- reaction HCl* → Cl* + H* on Si-terminated NiSi2(111) precovered with 15.6 Ni per nm², 1.15 nm² cell: rev-vdW-DF2 Cl-H distance in the transition state (breaking bond) 1.51 Å, magnitude of the transition state's imaginary frequency (rigid slab) 340 cm-1, net Bader charge on the adsorbate in the transition state -0.20 e, zero-point correction to the forward barrier -0.11 eV
- HCl* → Cl* + H*, RhAl(110), Al/Rh-terminated, 6.9 Cl·nm⁻² pre-adsorbed, 1.01 nm² cell: rev-vdW-DF2 Cl-H distance in the transition state (breaking bond) 1.50 Å, magnitude of the transition state's imaginary frequency (rigid slab) 356 cm-1, net Bader charge on the adsorbate in the transition state -0.28 e, zero-point correction to the forward barrier -0.07 eV
- the reaction HCl* → Cl* + H* on Al/Ir-terminated IrAl(110) precovered with 7.8 Cl per nm², 1.02 nm² cell: rev-vdW-DF2 (remark: the barrier may be too high, as the path starts above the reactants' lowest state; the layer rearranges into a higher form than its reference, and a lower one may exist) Cl-H distance in the transition state (breaking bond) 1.53 Å, magnitude of the transition state's imaginary frequency (rigid slab) 440 cm-1, net Bader charge on the adsorbate in the transition state -0.32 e, zero-point correction to the forward barrier -0.07 eV